* InGaZnO$_4$ with an amorphous structure, Zn atom (bonded to 5 O at 1.96 to 2.45 Å), quenched, defect-free, sample ID 6: r2SCAN with semicore states (remark: such values missed their lab check; a learned potential made the glass) ⁶⁷Zn quadrupolar coupling constant C_Q 25.4 MHz